DFT results

* platinum telluride (Pt2Te) (P63/mmc, No. 194), (0001) surface, 17.4 Å thick layer: r²SCAN mean distance to the nearest neighbour 2.662 Å, distance between the film's outermost nuclei 16.01 Å, shortest distance between two atoms 2.604 Å
* tungsten titanium oxide (WTiO4) (I41md, No. 109), (1 1 0) surface, 11.9 Å thick layer: r²SCAN mean distance to the nearest neighbour 1.893 Å, distance between the film's outermost nuclei 11.81 Å, shortest distance between two atoms 1.824 Å
* intermetallic MoPd5, (10-10) thin film, approximately 8 Å in thickness, {11-20}-oriented in the parent hexagonal frame, silver in place of the outermost palladium: PBEsol mean distance to the nearest neighbour 2.661 Å, height between the outermost atoms 7.156 Å, distance from a replaced site to the nearest atom of the rest of the film 2.672 Å
* (0 0 1)-oriented orthorhombic UB2C surface, 8.1 Å thick layer: r²SCAN mean distance to the nearest neighbour 1.731 Å, distance between the film's outermost nuclei 6.698 Å, shortest distance between two atoms 1.473 Å